Computed values

| Crystal | Space group | System | observed | Theory | Theoretical band gap [eV] |
|---|---|---|---|---|---|
| InTaO4 | Cmcm, no. 63 | (001)-plane biaxial strain: -2.4% | - | DFT-HSE06 | 4.6 |
| MgZn2InGaO6 | Pm, no. 6 | +1.5% (001) biaxial strain, out-of-plane dimension fixed | - | AM05 | 1.1 |
| W2Sn2S5Se3 | P3m1 | - | - | EV93 | 0.0 |
| TaNb3C2N2 | P3m1, no. 156 | - | - | DFT-HSE06 | 0.0 |
| BeK2SiTeSe3 | P1, no. 1 | - | - | DFT-HSE06 | 3.3 |
| HfSe3 | P21/m, no. 11 | uniaxial [010] strain of +1.5% | unstrained HfSe3 (ZrSe3 type, P21/m): optical gap = 1.02 eV (diffuse reflectance spectroscopy) | HSE06+D3 | 1.1 |
| Cu2CdGeS4 | C2 | - | Cu2CdGeS4 (orthorhombic, Pmn21): band gap = 2.05 eV | SCAN0 | 2.7 |
| PtCoNi4 | Pmmm, no. 47 | - | - | DFT-r2SCAN | 0.0 |
| Fe10CoPd | C2/m, no. 12 | under uniaxial strain of +2% in the [010] direction, other dimensions fixed | - | DFT-HSE06 | 0.0 |
| SrPtCl6 | R-3m | - | - | DD-PBE0 | 3.4 |
| tellurantimony (Sb2Te3) | - | - | band gap = 0.3 eV (tetradymite, 298 K) | r2SCANh | 0.5 |
| Ti2WMoCo8 | P3m1, no. 156 | - | - | optB88-vdW | 0.0 |